Compound & Space group & Case & Functional & Remark & Result \\
\hline
ordered GaAs$_{0.2}$Sb$_{0.8}$(100) surface & No. 44 & film 6.5 angstroms in thickness & GGA-PBE & - & mean nearest-neighbor separation 2.608 angstrom; z$_{max}$ − z$_{min}$ of the slab's atomic positions 4.965 angstrom; shortest interatomic distance 2.468 angstrom \\
Ru$_{2}$AlGe & No. 123 & - & GGA-PBEsol & doubtful & near-Fermi-level density of states (DOS, window half-width ≈ 0.4 eV) 0.461 states/eV per atom \\
anti-CdI2-type Ta$_{2}$C(10$\bar{1}$0) surface & - & film 5.4 angstroms in thickness & r²SCAN & - & near-Fermi-level density of states (DOS, window half-width ≈ 0.2 eV) 0.891 states/eV per atom \\
CaF2-type CoSi$_{2}$(110) surface & - & film 5.6 angstroms in thickness & GGA-PBE & doubtful: it includes the strain energy of another functional's geometry & surface energy γ 1.75 J m-2 \\
LiAlS2 & R3m & - & PBE+D3(BJ) & - & calculated electronic band gap 1.50 eV \\
La$_{2}$MgIn$_{9}$ & No. 164 & neutral native lanthanum interstitial, 36-atom cell, chemical potentials of the pure elements & SevenNet-0 (machine-learned potential) & - & defect formation enthalpy ΔH$_{f}$ -1.70 eV \\
CaZnO$_{2}$ & No. 156 & substitutional silver on the calcium site (site 1 of 3), 1 out of 12 & GGA-PBEsol & - & lattice constant a 3.470 angstrom; cell parameter along the c axis 16.47 angstrom; average distance from the dopant site to its 4 nearest neighbors 2.218 angstrom; relative change in volume per atom -0.483 % \\
In5P3Sb2 & Cm & - & r²SCAN & - & lattice constant a 7.524 angstrom; cell parameter along the b axis 21.89 angstrom; cell parameter along the c axis 4.348 angstrom \\
PtSn$_{2}$ & - & (111) film, roughly 11 Å in thickness, outermost Sn sites occupied by Ru & GGA-PBE & - & magnetic moment 0.19 Bohr magnetons per atom \\
ScSbSeTe$_{2}$ & No. 160 & - & PBE+D3(BJ) & - & lattice constant a 4.056 angstrom; cell parameter along the c axis 29.21 angstrom \\
TaWS$_{2}$Se$_{2}$ & No. 156 & neutral missing tungsten atom, 24-atom cell, chemical potentials of the pure elements & r²SCAN & doubtful: it includes the strain energy of another functional's geometry & defect formation enthalpy ΔH$_{f}$ 5.28 eV \\
ordered In$_{0.5}$Ga$_{0.5}$S & No. 186 & sheet, 1 layer thick & rVV10 & doubtful & ionisation energy 6.62 eV \\